Calculated properties

* ScMnAsO (P4/nmm): DFT-HSE06 density of states within about 0.2 eV of the Fermi energy 0.143 states/eV per atom, spin polarization P close to the Fermi level 15.13 %, maximum local spin moment 4.390 μ_B
* rhombohedral SrNiAuCd (R3m), +4.5% (11-20) biaxial strain: HISS density of states within about 0.2 eV of the Fermi energy 0.361 states/eV per atom, average v<sub>F</sub> 7.428 10⁵ m/s, half-trace of the in-plane stress tensor (compression negative) 2.597 GPa
* orthorhombic CrIrTe (Cmcm), applied [010]–[001] shear of +3.6%: r2SCAN+rVV10 density of states within about 0.2 eV of the Fermi energy 0.358 states/eV per atom
* tetragonal BaAgN<sub>2</sub> (P4/mmm), in the unit cell of BaAgO<sub>2</sub>: PBEsol+D3(BJ) density of states within about 0.2 eV of the Fermi energy 1.124 states/eV per atom, average v<sub>F</sub> 3.329 10⁵ m/s
* K2TiNbO6 (Fm-3m): MVS density of states within about 0.2 eV of the Fermi energy 0.464 states/eV per atom
* hexagonal Ti<sub>4</sub>GaC<sub>2</sub>Se (P-6m2): HSE12 density of states within about 0.2 eV of the Fermi energy 0.169 states/eV per atom
* trigonal Pt<sub>3</sub>Au<sub>2</sub> (P-3m1), under biaxial strain of +3% in the (11-20) plane, other dimensions fixed: r2SCAN+rVV10 density of states within about 0.2 eV of the Fermi energy 0.921 states/eV per atom
* tetragonal FePdCu<sub>2</sub> (P4mm): PBEsol+SOC density of states within about 0.2 eV of the Fermi energy 0.637 states/eV per atom, maximum local spin moment 2.779 μ_B, maximum absolute local orbital moment 0.077 μ_B